Computed values

Q: What does HSE06 give for substitutional Al on the Zn site complexed with interstitial O in indium gallium zinc oxide (InGaZnO4) [P2/m] (Ga and Zn ordered in rows, charge 0, spin 1/2, about C1 symmetry, nucleus: In with 6 O at 2.16 to 2.23 Å, 3.44 Å from the atom with the most spin) (remark: this charge is never the stable one; the isotropic part lacks core polarization)?
A: The Fermi contact hyperfine parameter a of ¹¹⁵In is 2.75 MHz and the b(¹¹⁵In) (A∥ = a + 2b) is 0.36 MHz.